Within HSE06, ordered Sn0.75Ge0.25Se [Cm] (remark: doubtful: it includes the strain energy of another functional's geometry) is found to have an enthalpy of mixing ΔH_mix from the I4/m end members GeSe and SnSe of 5.840 meV per atom.